DFT results

bare Rh(111), surface Rh atom (bonded to 9 Rh, and to Cl and Ta of the adsorbate; 0.1 Å above the adsorbate-free surface's top heavy atom; one of 2 alike) beside the adsorbed product of the step TaCl5 → TaCl4* + Cl*, coverage 1.01 per nm²
functional: RPBE ΔSCF on r2SCAN+rVV10 geometries
remark: its lab check passed, but had no case like this; the product may have lower forms
Rh 3d5/2 core-level binding energy relative to EF (calibrated against one experimental peak): 306.95 eV
ΔBE(Rh 3d5/2) vs. the substrate peak: -0.27 eV